Simulation summary

| formula | case | method | remark | (+1/-1) transition level below the conduction band [eV] |
|---|---|---|---|---|
| substitutional Cl at the O site in amorphous InGaZnO4 quenched at 3 K/ps | in place of an O atom that had three Ga nearest neighbors at 1.89, 1.89 and 1.92 Å | HISS | a learned potential made the glass; not checked against measurements; one site in one model; includes a lasting rearrangement of the glass | -0.48 |